DFT results

crystal	space group	system	method	remark	average electron effective mass [m_0]
C4H5BrN2O	P-1	at 1 GPa	r²SCAN+D3(BJ)	doubtful	3.18
C$_{34}$H$_{44}$	P$\bar{1}$, triclinic	pressurized to 0.5 GPa	HISS	doubtful	3.69
LaAlSiO	P6$_{3}$mc, hexagonal	pressurized to 2.5 GPa	mTASK	-	0.29
C$_{8}$H$_{8}$BrNSe$_{2}$	P2$_{1}$, monoclinic	pressurized to 2 GPa	r²SCAN+D3(BJ)	-	1.89
Li$_{7}$TaO$_{6}$	R3, rhombohedral	-	GGA-PBEsol	doubtful	2.39
Pb$_{2}$Cd$_{2}$SSe$_{3}$	Cm, monoclinic	pressurized to 1.5 GPa	r²SCAN	doubtful	0.21
wolframite-type InNbO$_{4}$	-	-	GGA-PBEsol	-	1.09
CaAl2S4	I422	-	HSEsol	-	0.45
Ag2Cr2SnS6	C2/c	-	r²SCAN	-	0.80
CsBi4Te6	C2/m	-1% biaxial strain in the (100) plane	HSEsol	-	0.21
Sc$_{3}$GaAlSb$_{5}$	Imm2, orthorhombic	-	r²SCAN	-	0.30
LiIn$_{3}$P$_{2}$Te$_{2}$	P$\bar{4}$m2, tetragonal	-	LDA	-	0.09
Cu$_{4}$SiGeS$_{6}$	P1, triclinic	-	r²SCAN	-	0.23
BeCdHgSe3	Cm	-	LDA	-	0.06
BaAs$_{2}$O$_{6}$	C2/c, monoclinic	uniaxially strained by +1.5% along [001]	GGA-PBEsol	-	0.48
BAl4As4Sb	I-4m2	-	SCAN	-	0.21